Simulation summary

1. Mn23C6 (Fm-3m), Ti substituting for Mn (12-fold site), 1 in 23: r²SCAN (remark: doubtful) lattice constant a 10.54 Å, mean distance from the doped site to its 12 nearest neighbours 2.523 Å, change in volume per atom 0.856 %
2. TiWO3 (C2/m, no. 12): r²SCAN lattice constant a 11.41 Å, lattice constant b 2.804 Å, lattice constant c 7.048 Å, density 8.781 g/cm³, mean distance to the nearest neighbour 1.992 Å, β of the conventional cell 110.3 °
3. CsAlH2 (Cmcm): HSE lattice constant a 6.072 Å, lattice constant b 13.04 Å, lattice constant c 4.861 Å, density 2.793 g/cm³, mean distance to the nearest neighbour 2.010 Å, shortest distance between two atoms 1.676 Å
4. CaAu2GaAl (P4/nmm, no. 129): r²SCAN lattice constant a 4.347 Å, lattice constant c 10.67 Å, density 8.740 g/cm³, mean distance to the nearest neighbour 2.705 Å, shortest distance between two atoms 2.525 Å
5. CsCo2S2 (I4/mmm, no. 139): GGA-PBEsol lattice constant a 3.710 Å, lattice constant c 13.64 Å, density 5.573 g/cm³, mean distance to the nearest neighbour 2.445 Å, shortest distance between two atoms 2.194 Å
6. MgC2 (P42/mnm, no. 136), Ru on the Mg site, doped with 12.5% ruthenium: r²SCAN lattice constant a 3.890 Å, lattice constant c 4.817 Å, mean distance from the doped site to its 2 nearest neighbours 2.043 Å, change in volume per atom -4.656 %
7. In2Al3As2Sb3 (Cm), Sn substituting for As (next to 1 Al and 3 In), 1 in 6: r²SCAN lattice constant a 7.573 Å, lattice constant b 4.377 Å, lattice constant c 17.97 Å, mean distance from the doped site to its 4 nearest neighbours 2.723 Å, change in volume per atom 1.585 %
8. MgYPd2 (P4/mmm), Sn substituting for Mg, 1 in 8: r²SCAN lattice constant a 3.395 Å, lattice constant c 6.541 Å, mean distance from the doped site to its 8 nearest neighbours 2.815 Å, change in volume per atom 0.688 %
9. Zr3Ta2AlC2 (P3m1, no. 156), Zn on the Al site, 1 in every 4 substituted: r²SCAN lattice constant a 3.199 Å, lattice constant c 14.98 Å, mean distance from the doped site to its 12 nearest neighbours 3.069 Å, change in volume per atom -0.011 %
10. La2IrPt3Ga4 (C222, no. 21), Si on the Ga site (site 3 of 3), 1 in every 12 substituted: r²SCAN lattice constant a 6.024 Å, lattice constant b 6.040 Å, lattice constant c 10.52 Å, mean distance from the doped site to its 5 nearest neighbours 2.418 Å, change in volume per atom -0.659 %
11. Ge2ZrF8 (C2/m, no. 12): r2SCAN+rVV10 lattice constant a 9.227 Å, lattice constant b 7.263 Å, lattice constant c 5.099 Å
12. Cs2SnBr4I2 (I4/mmm, no. 139): HSE lattice constant a 8.173 Å, lattice constant c 11.23 Å, density 4.241 g/cm³, mean distance to the nearest neighbour 2.991 Å, shortest distance between two atoms 2.634 Å
13. CsCdBiBr6 (P312, no. 149): HSE lattice constant a 7.367 Å, lattice constant c 8.152 Å, density 4.047 g/cm³, mean distance to the nearest neighbour 2.906 Å, shortest distance between two atoms 2.799 Å
14. Cu2CdGeS2Te2 (Fmm2, no. 42), As on the S site, 1 in every 8 substituted: r²SCAN lattice constant a 8.186 Å, lattice constant b 8.294 Å, lattice constant c 11.37 Å, mean distance from the doped site to its 4 nearest neighbours 2.430 Å, change in volume per atom 0.695 %
15. Ti5NbRu6 (Immm): r²SCAN lattice constant a 4.360 Å, lattice constant b 6.166 Å, lattice constant c 13.07 Å
16. Ti3Nb3Ge4 (C2, no. 5): r²SCAN lattice constant a 9.607 Å, lattice constant b 9.664 Å, lattice constant c 3.512 Å